DFT results

| Crystal | Space group | Case | Method | Remark | Result |
|---|---|---|---|---|---|
| monoclinic Cu$_5$Ge | C2/m | neutral Cu antisite on the Ge site (Cu$_{\mathrm{Ge}}$), 36-atom supercell, Cu-rich conditions | HSE06 hybrid DFT | doubtful: it includes the strain energy of another functional's geometry | defect formation energy -0.05 eV |
| orthorhombic GdSi | Pnma | (010) facet, thickness t = 5.8 Å | HISS | - | work function 3.45 eV |
| FrCrSe2 | R3m | - | HSE06 hybrid DFT | doubtful: it includes the strain energy of another functional's geometry | energy of formation -0.97 eV/atom |
| Pb3SnSe2Te2 | Cm | (010) surface, 4.4 Å film | DFT-LDA | - | electron affinity 3.78 eV |
| FrTl2Cl3 | I4/mmm | - | GGA-PBEsol | without LO-TO splitting | top optical phonon 145 cm-1 |
| HfWZn4 | F-43m | neutral N interstitial, 24-atom cell, from the pure elements | r2SCAN meta-GGA | - | defect formation energy -0.19 eV |
| Fe$_2$Pd$_6$Ag | - | (001)-oriented film, roughly 8 angstroms thick, using the ordered phase's crystallographic axes, outermost iron atoms replaced by manganese | HSE12s | - | computed band gap 0.00 eV |
| tetragonal ordered BeCd$_{0.5}$Hg$_{0.5}$Te$_2$ | I$\bar{4}$ | neutral missing Te atom (v$_{\mathrm{Te}}$), 40-atom cell, μ$_i$ = μ$_i$(pure element) | GGA-PBEsol | - | defect formation energy 2.26 eV |
| pyrite PdN$_2$ | Pa$\bar{3}$ | (110) facet, thickness t = 3.4 Å | GGA-PBEsol | doubtful: a label or description may not fit the structure that was computed | distance between the film's outermost nuclei 3.842 Å |
| tetragonal V$_7$Sn | I4/mmm | (100) facet, thickness t = 6.4 Å | r2SCAN meta-GGA | - | mean distance to the nearest neighbour 2.495 Å; distance between the film's outermost nuclei 4.984 Å; shortest distance between two atoms 2.376 Å |
| PtS$_2$ | - | neutral Pt antisite on the S site (Pt$_{\mathrm{S}}$) in a sheet, supercell size: 36 atoms | HSE06 hybrid DFT | - | height between the outermost atoms 2.744 Å; mean outward shift of the defect site's first shell of neighbours 0.012 Å; largest shift of a host atom 0.028 Å |
| orthorhombic TaPt | Pmma | - | GGA-PBEsol | - | lowest optical phonon at the zone centre (negative if imaginary) 67.05 cm⁻¹ |
| tetragonal ThPt$_2$ | I4/mmm | (100) facet, thickness t = 4.1 Å | r2SCAN meta-GGA | doubtful | work function 3.93 eV |
| rhombohedral TlIn$_4$I$_5$ | R$\bar{3}$m | neutral missing In atom (v$_{\mathrm{In}}$) (site 1 of 2), 30-atom cell, μ$_i$ = μ$_i$(pure element) | GGA-PBEsol | - | defect formation energy 0.49 eV |
| monoclinic SrAu$_3$Si$_2$ | C2/m | (100) facet, thickness t = 21.9 Å | r2SCAN meta-GGA | - | work function 3.67 eV |
| tetragonal Cu$_3$SbSe$_4$ | I$\bar{4}$2m | - | r2SCAN+D3(BJ)-ATM | - | density of states within about 0.4 eV of the Fermi level 0.316 states/eV per atom |
| monoclinic ordered W$_{0.25}$Mo$_{0.75}$S$_{0.5}$Te$_{1.5}$ | Pm | - | r2SCAN+D3(BJ) | - | lattice constant a 6.198 Å; lattice constant b 3.394 Å; lattice constant c 13.61 Å |
| Cd2GeSe4 | I-4 | S substituting for Se, 1 in 20 | HSE12 | - | computed widest gap near the Fermi level 2.226 eV; computed gap between filled and empty levels 2.226 eV |
| tetragonal Ba$_3$Mg$_2$ | P4/mmm | (101) facet, thickness t = 4.2 Å | DFT-LDA | doubtful: it includes the strain energy of another functional's geometry | surface energy 0.69 J/m2 |
| orthorhombic ScWO$_4$ | Cmmm | (010) facet, thickness t = 6.9 Å | r2SCAN meta-GGA | - | computed band gap 0.00 eV |
| orthorhombic ordered Hf$_{0.5}$Ti$_{0.5}$Te$_2$ | Imma | (110) facet, thickness t = 8.3 Å | GGA-PBEsol | - | surface energy 0.44 J/m2 |
| hexagonal CaYPd$_6$ | P$\bar{6}$m2 | neutral missing Y atom (v$_{\mathrm{Y}}$), supercell size: 48 atoms | r2SCAN meta-GGA | - | mean outward shift of the defect site's first shell of neighbours -0.077 Å; largest shift of a host atom 0.110 Å |
| orthorhombic YZr$_2$Ga | Cmcm | (110) facet, thickness t = 8.3 Å | HISS | - | computed band gap 0.00 eV |
| Rh5Cu | P4/mmm | - | HSEsol | - | computed band gap 0.00 eV |